First-principles data

Crystal & Symmetry & Case & Method & Result \\
\hline
ScRuIn(10-10) slab & P-62m & 10.9 Å film & r²SCAN & DOS within ~0.2 eV of EF 0.663 states/eV per atom \\
BaAu2SiSe4 & I222 & silicon-site gallium, 1 in 4 & HSE06 & calculated largest energy gap near the Fermi level 1.193 eV; calculated HOMO-LUMO energy gap ΔEHL 0.000 eV \\